Simulation summary

r2SCAN meta-GGA run on MgTi₄Ru₅ [No. 123] finished: Ti 3d contribution to N(E_F) in states per eV per Ti atom = 0.35, Ru 4d contribution to N(E_F) in states per eV per Ru atom = 0.32